Ni3CoFe2 in P-3m1, (10-10) surface plane, film thickness 4.3 Å by DFT-HSE06 -> calculated bandgap 0.00 eV
GaIn2Mg3, slab model of the (010) surface, ~14 Å thick ({110} of the parent tetragonal lattice), outermost Ga replaced by Ge by HISS -> calculated bandgap 0.00 eV
Ir2CaB2, slab model of the (010) surface, approx. thickness 9 Å, Gd instead of the outermost Ca by DFT-HSE06 -> calculated bandgap 0.00 eV
ZnCuRhLa in R3m by DFT-r2SCAN -> calculated bandgap 0.00 eV
Al10Ga2As7PSb4 in Cm by DFT-HSE06 -> calculated bandgap 0.30 eV
HgNa2K2As2 in R-3m, (11-20) surface plane, film thickness 5.3 Å by BLYP -> calculated bandgap 0.90 eV
WZrMn2O8 in Cmmm by DFT-HSE06 (remark: not the ground state) -> calculated bandgap 2.50 eV
Bi2GaHf6 in P-62m, (10-10) surface plane, film thickness 19.7 Å by DFT-HSE06 -> calculated bandgap 0.00 eV